Simulation summary

Within LAK with a full core hole on r²SCAN geometries, an O atom (neighbours In at 2.05 Å (which has 5 O), In at 2.05 Å (5 O), In at 2.10 Å (6 O)) in InGaZnO$_4$ (amorphous, quench rate = 270 K/ps) (no defects, quench #1, broadening = 1 eV, energy calibrated to expt. ZnO peak) (remark: such values missed their lab check; a learned potential made the glass) is found to have an onset of the O K-edge absorption (where the cross-section reaches 0.25 Mb) of 531.20 eV, a centroid of the O K-edge absorption (over 528 to 548 eV) of 538.54 eV, a peak energy of the O K-edge absorption (1st of 3 peaks) of 533.6 eV, a peak energy of the O K-edge absorption (2nd of 3 peaks) of 535.8 eV and a peak energy of the O K-edge absorption (3rd of 3 peaks) of 539.8 eV.
splitting of chemisorbed SiHCl into adsorbed SiCl and a hydrogen adatom on Si-terminated Mo$_3$Si(110) was studied in RPBE//rev-vdW-DF2 (remark: not checked against measurements), where its reaction energy (each species adsorbed separately) equals 0.26 eV.